First-principles data

Formula; Symmetry; Case; Method; Remark; Result
Ca2Cu4ZnGe3; P-4m2; neutral Cu vacancy (site 2 of 3), 30-atom cell; DFT (LDA); -; electronic DOS in a window of about ±0.4 eV centered on the Fermi energy 0.418 states/eV per atom
Ga2B5P6Sb; R3m; neutral B vacancy (site 5 of 5), 42-atom cell, from the pure elements; DFT-r2SCAN; doubtful: a label or description may not fit the structure that was computed; ΔEf 1.38 eV
Ag2 In1 Zr1; Fm-3m; -; HISS; -; "electronic DOS in a window of about ±0.2 eV centered on the Fermi energy 0.292 states/eV per atom; mean Fermi speed 8.326 10⁵ m/s"
Nb; -; (001) film, about 14 Å thick; DFT-r2SCAN; -; electronic DOS in a window of about ±0.2 eV centered on the Fermi energy 1.069 states/eV per atom
Ti1 W3; Immm; (010) surface, 4.4 Å thick film; r²SCAN+SOC; -; surface energy 3.07 J/m2
KLi2LuSb2; P-3m1; -; HSEsol; -; electron effective mass 0.51 m₀
Cu1 Pd1 Sr3; -; (010)-oriented film, thickness t ≈ 8 Å (ordered-cell indices), Na substitution at the outermost Sr sites; DFT-HSE06; doubtful: this k-mesh is coarse for a metal; workfunction 3.05 eV
Al4 Co5 In1; P4/mmm; (110) surface, 4.0 Å thick film; DFT-HSE06; doubtful; workfunction 4.36 eV
CaB2F8; C2/m; -; r²SCAN+rVV10; doubtful; hole conductivity effective mass (directional harmonic mean) 7.039 m₀
C2 Mo1 U1; Pnma; (100) surface, 11.2 Å thick film; SCAN+rVV10; doubtful: it includes the strain energy of another functional's geometry; surface energy 3.76 J/m2
lithium orthotantalate (Li3TaO4); Pmn2_1; -; SevenNet-l3i5 (machine-learned potential); -; B0 58 GPa
C7 Ge1 Si7 Sn1; Cm; neutral point defect V(C) (site 5 of 7), 48-atom cell, μi = μi(pure element); DFT-r2SCAN; -; ΔEf 1.61 eV